aminated m-HfO2(001) with 3.8 bridging NH2/nm² and 3.8 bridging OH/nm², reaction Ru(EtCp)2 → Ru(EtCp)* + EtCp* (Ru(EtCp)2 = bis(ethylcyclopentadienyl)ruthenium), 1.06 nm² cell, gas at 10 Pa
functional: transition-state theory on rev-vdW-DF2//r2SCAN+rVV10
remark: this method missed its lab check on sticking probabilities; a lower path may exist; crowded by its periodic images; the slab has a lower form; with estimated vibrations
log10 of the rate constant of the reaction from the adsorbed state in s⁻¹ (250 °C): -17.6

clean TiN(100) surface, reaction [C2H5S]* + Ru(tmm)(CO)3 → [C2H5S]Ru(tmm)(CO)2* + CO (Ru(tmm)(CO)3 = tricarbonyl(trimethylenemethane)ruthenium) at a full inhibitor layer of diethyl disulfide (bound by Et2S2 → 2 C2H5S*; 2.8 per nm²), 1.78 nm² cell, gas at 10 Pa
functional: transition-state theory on r2SCAN+rVV10
remark: not checked against measurements; a higher saddle may lie on the way; from a constrained structure, not a true saddle; with estimated vibrations
log10 of the reaction probability per collision (250 °C): -26.0

non-crystalline SiO2 with 4.1 OH nm⁻², on which O-H* + WCl5 → O-WCl4* + HCl has taken place, reaction WCl4* + H2 → WHCl3* + HCl, 1.45 nm² cell
functional: optB88-vdW//r2SCAN+rVV10
remark: not checked against measurements; one patch of a glass that a learned potential made; the precursor's own reaction is doubtful; the slab has a lower form
reaction energy (from the separated reactants to the adsorbed products): 0.82 eV
reaction energy (from the separated reactants to the separated products): 1.33 eV
desorption energy of the gaseous product: 0.51 eV

bare Ru(0001) surface, tetrakis(dimethylamido)hafnium adsorbed on a full inhibitor layer of p-toluidine (bound by toluidine → C7H8N* + ½ H2; 1.9 per nm²), less one molecule per cell,, 1.57 nm² cell
functional: transition-state theory on rev-vdW-DF2//r2SCAN+rVV10
remark: not checked against measurements; with estimated vibrations
Arrhenius activation energy of molecular desorption (250 °C): 1.88 eV
log10 of the rate constant of molecular desorption in s⁻¹ (150 °C): 1.2
log10 of the rate constant of molecular desorption in s⁻¹ (250 °C): 5.5
log10 of the rate constant of molecular desorption in s⁻¹ (350 °C): 8.4

bare Cu(111) surface, reaction AlH3(NMe3) → AlH3* + NMe3* (AlH3(NMe3) = trihydrido(trimethylamine)aluminium) at a full inhibitor layer of butanethiol (bound by BuSH → C4H9S* + ½ H2; 6.1 per nm²), 1.48 nm² cell
functional: r2SCAN+rVV10
remark: an unconfirmed saddle; includes a rearrangement of the surface; other bonds change too; the inhibitors move aside, over an unknown barrier
Bader charge of the reacting Al atom at the transition state: 2.30 e
Bader charge of the reacting N atom at the transition state: -1.14 e

bare W(110) surface, reaction ZrCp(NMe2)3 → C11H22N3Zr* + H* (by C-H scission; ZrCp(NMe2)3 = (cyclopentadienyl)tris(dimethylamido)zirconium) at a full inhibitor layer of butanethiol (bound by BuSH → C4H9S* + ½ H2; 6.1 per nm²), less one molecule per cell,, 1.48 nm² cell, gas at 10 Pa
functional: transition-state theory on rev-vdW-DF2//r2SCAN+rVV10
remark: not checked against measurements; from a constrained structure, not a true saddle; the final products' energy is unknown; the reference layer relaxed to a lower form; with estimated vibrations
log10 of the net rate per site in s⁻¹, ignoring competing reactions (150 °C): -62.2
log10 of the net rate per site in s⁻¹, ignoring competing reactions (250 °C): -51.7
log10 of the net rate per site in s⁻¹, ignoring competing reactions (350 °C): -44.5

Si(100)-(2×1), with one H on each dimer atom, bis(acetylacetonato)dicarbonylruthenium adsorbed, 2.36 nm² cell
functional: transition-state theory on ωB97M-V//r2SCAN+rVV10
remark: not checked against measurements
log10 of the rate constant of molecular desorption in s⁻¹ (150 °C): 11.6
log10 of the rate constant of molecular desorption in s⁻¹ (250 °C): 13.0